Computed values

Within LAK, ZnCo (Pm-3m, #221) is found to have a formation energy of 0.22 eV per atom.
Within HSE, CuPdLa2 (Amm2, #38) is found to have a formation energy of -0.56 eV per atom.
Within WC, ZnTi2N (Cmcm, #63) is found to have a formation energy of -1.30 eV per atom.
TaAuO3 (R-3c, #167) was studied in r2SCAN+rVV10 (remark: doubtful: it includes the strain energy of another functional's geometry), where its formation energy equals -1.95 eV per atom.
Within r²SCAN, rubidium hexafluorohafnate (P-3m1, #164) is found to have a formation energy of -3.70 eV per atom.
Within N12, AlGaInN3 (P3m1, #156) is found to have a formation energy of -0.40 eV per atom.
Within DFT-LDA, Cd5Sr (P6/mmm, #191) is found to have a formation energy of -0.19 eV per atom.
Within HSE, PbPtS (Pca21, #29) (remark: doubtful: it includes the strain energy of another functional's geometry) is found to have a formation energy of -0.44 eV per atom.
GaAlIn2As2Sb2 (Pm, #6) was studied in AM05, where its formation energy equals -0.16 eV per atom.
Within r²SCAN, InRh4HfMg2 (P4/mmm, #123) is found to have a formation energy of -0.79 eV per atom.
Ga2In3P2As3 (C2, #5) was studied in PET-MAD-S 1.6 (machine-learned potential), where its formation energy equals -0.40 eV per atom.
Within GGA-PBEsol, ZnSc2SiO6 (R3, #146) is found to have a formation energy of -2.91 eV per atom.
Within GGA-PBEsol, SnCu2 (Fd-3m, #227) is found to have a formation energy of 0.02 eV per atom.
Within MS-B86bl, MoW3Si2C6 (P3m1, #156) is found to have a formation energy of 0.45 eV per atom.
Within MACE-MPA-0 (machine-learned potential), In2AgPS2 (I-4m2, #119) is found to have a formation energy of -0.35 eV per atom.
Within r2SCAN+D3(BJ)-ATM, NbInSr2O6 (Fm-3m, #225) is found to have a formation energy of -2.90 eV per atom.
Within r²SCAN, Ti2Hf2N4SO (Amm2, #38) is found to have a formation energy of -1.90 eV per atom.
Ti2CAs (R3m, #160) was studied in SevenNet-0 (machine-learned potential), where its formation energy equals -0.96 eV per atom.
ZnTi4SiC2 (P-6m2, #187) was studied in r²SCAN, where its formation energy equals -0.78 eV per atom.
Within HSE, AlGaIn2P3Sb (Cm, #8) is found to have a formation energy of -0.35 eV per atom.
K2RbNaOI2 (I4mm, #107) was studied in SCAN+rVV10, where its formation energy equals -1.58 eV per atom.
TiScSi (P4/nmm, #129) was studied in r²SCAN, where its formation energy equals -0.75 eV per atom.
strontium nitride (C2/m, #12) was studied in DFT-LDA (remark: doubtful: it includes the strain energy of another functional's geometry), where its formation energy equals -0.77 eV per atom. Experiment gives Sr3N2 (phase not stated) a formation enthalpy of -391 kJ/mol, or -0.8105 eV/atom (298 K).
Within PET-OMAD-S (machine-learned potential), AlGa2InSb4 (Cm, #8) is found to have a formation energy of -0.10 eV per atom.
SnZnRh (F-43m, #216) was studied in SCAN+rVV10, where its formation energy equals -0.32 eV per atom.
Within vdW-DF-C09, ZnLaAs (P3m1, #156) is found to have a formation energy of -0.84 eV per atom.
ZnMg2P2 (P3m1, #156) was studied in GGA-PBEsol, where its formation energy equals -0.52 eV per atom.
Within OFR2, Al2BiLaO6 (I4mm, #107) is found to have a formation energy of -2.79 eV per atom.
Within GGA-PBEsol, V10ScZr (C2/m, #12) is found to have a formation energy of 0.17 eV per atom.
CdTlIr4Sr4Si2 (I4mm, #107) was studied in optB88-vdW (remark: doubtful: it includes the strain energy of another functional's geometry), where its formation energy equals -0.47 eV per atom.
GaRhRuZr (F-43m, #216) was studied in BEEF-vdW, where its formation energy equals -0.77 eV per atom.
Within r²SCAN, Pb3Sn3S2Se4 (C2, #5) is found to have a formation energy of -0.54 eV per atom.